Simulation summary

1. trigonal Cd3SSe2 in #164: SCAN (remark: doubtful: it includes the strain energy of another functional's geometry) ΔH_f -0.61 eV per atom
2. tetragonal AlCoIrTi in #99: SevenNet-0 (machine-learned potential) Hill shear modulus 51.35 GPa, VRH-averaged elastic modulus E 142.6 GPa, elastic constant C11 251.2 GPa, elastic constant C12 195.9 GPa, elastic constant C13 193.2 GPa, elastic constant C33 247.0 GPa